WRuZn (space group P4/nmm) by r²SCAN => avg. Bader charge (W) 0.48 e, avg. Bader charge (Ru) -0.67 e, avg. Bader charge (Zn) 0.20 e
NpBa₂Cs₃Se₆ (space group C2/m) by r²SCAN+rVV10 => avg. Bader charge (Cs) 0.77 e, avg. Bader charge (Ba) 1.44 e, avg. Bader charge (Np) 1.92 e, avg. Bader charge (Se) -1.19 e
ZnAu₂Ti (space group P4/mmm) by r²SCAN => calculated E_g (with SOC) 0.00 eV
FeRaTeO₆ (space group P312) by r²SCAN+U => μ_Fe 3.42 μB
AuRbPo (space group Pmma) by r²SCAN+rVV10 => bulk elastic modulus 19 GPa
Ni₆OF₁₁ (space group Amm2) by r²SCAN+U => elastic tensor component C11 221 GPa, elastic tensor component C12 93.3 GPa, elastic tensor component C13 89.6 GPa, elastic tensor component C22 234 GPa, elastic tensor component C23 29.2 GPa, elastic tensor component C33 238 GPa
FeLiI₄ (space group P-42c) by r²SCAN+U+rVV10 shifted to the HSE06 gap => refractive index extrapolated to infinite wavelength 2.11, clamped-ion dielectric permittivity ε(∞) 4.47, refractive index at a wavelength of 589 nm 2.45, long-wavelength Δn 0.005, birefringence Δn at 589 nm 0.017, photon energy at which the direct absorption coefficient reaches 1 μm⁻¹ 2.27 eV
Sc₄P₂SeS (space group I-4m2) by r²SCAN => Drude plasma energy ħΩ_p 4.41 eV, r.m.s. Fermi speed 6.16 ×10⁵ m/s, product of resistivity and mean free path 16.3 ×10⁻¹⁶ Ω m², lowest plasma frequency ω_p 3.50 eV, maximum Drude plasma frequency 4.80 eV, ρλ product along the best axis 14.1 ×10⁻¹⁶ Ω m²
C₄H₆CoO₆ (space group P2₁/c) by r²SCAN+U+rVV10 shifted to the HSE06 gap => refractive index extrapolated to infinite wavelength 1.64, clamped-ion dielectric permittivity ε(∞) 2.69, refractive index at a wavelength of 589 nm 1.66, long-wavelength Δn 0.051, birefringence Δn at 589 nm 0.054, ν_d 53
BiGa₂Sc₅ (space group I4/mcm) by r²SCAN => electronic density of states N(E_F) with SO coupling 0.85 per eV per atom
Ni5Pt (space group Cmmm) by HSE => calculated bandgap 0.00 eV
SnLaSb₂ (space group C222₁) by r²SCAN+rVV10 => mean imaginary dielectric constant ε₂ due to interband transitions at wavelengths of 800 to 2500 nm 25
K2U3O8(IO3)4 (space group P-1) by r²SCAN shifted to the HSE06 gap => refractive index extrapolated to infinite wavelength 1.90, clamped-ion dielectric permittivity ε(∞) 3.63, refractive index at a wavelength of 589 nm 1.95, long-wavelength Δn 0.140, birefringence Δn at 589 nm 0.150, ν_d 28
CuBi₃SrS₆ (space group Pmc2₁) by r²SCAN => energy spacing of the two uppermost valence bands 0.00 eV
C22H16Cl2CuN8O8 (space group P-1) by r²SCAN+rVV10 => V/N 10.2 Å³ per atom
Sr2CaWO6 (space group Pmmn) by r²SCAN shifted to the HSE06 gap => a-axis refractive index at 589 nm 2.05, b-axis refractive index at 589 nm 2.04, real part of the refractive index for E ∥ c at 589 nm 2.04
Ni₂Sc₅ (space group C2/c) by r²SCAN => elastic tensor component C11 113 GPa, elastic tensor component C12 60.2 GPa, elastic tensor component C13 49.9 GPa, elastic tensor component C22 111 GPa, elastic tensor component C23 60.1 GPa, elastic tensor component C33 111 GPa
Sr₂BaO₃ (space group P-3m1) by r²SCAN => electron effective mass in the ab plane 0.52 m0, c-axis electron effective mass 0.66 m0
RhTlK₂F₆ (space group Fm-3m) by r²SCAN => principal EFG component V_zz at the K site 0.00 ×10²¹ V/m², principal EFG component V_zz at the Tl site 0.00 ×10²¹ V/m², principal EFG component V_zz at the Rh site 0.00 ×10²¹ V/m², principal EFG component V_zz at the F site 13.5 ×10²¹ V/m², F quadrupolar asymmetry parameter η_Q 0.00
AuTi₄SbN₂ (space group P-6m2) by r²SCAN => CIELAB lightness 82, CIELAB a* (+ red, − green) -3, color parameter b* 5, C* (CIELAB color) 6
AuSn2 (space group Pnnm) by r²SCAN => σ_abs/V for a small spherical nanoparticle in water at λ = 400–700 nm 8.9 μm²/μm³, σ_abs/V for a small spherical nanoparticle in water at λ = 700–1350 nm 3.4 μm²/μm³
Ga₃Ni₄Si (space group R3) by r²SCAN => elastic tensor component C11 277 GPa, elastic tensor component C12 118 GPa, elastic tensor component C13 120 GPa, elastic tensor component C33 292 GPa, elastic tensor component C44 83.9 GPa, elastic tensor component C14 6.3 GPa
Sr₃PoO₆ (space group P2₁/c) by r²SCAN => electron effective mass m* 0.87 m0
Ta₂GeC (space group R3m) by r²SCAN => electronic density of states N(E_F) with SO coupling 0.23 per eV per atom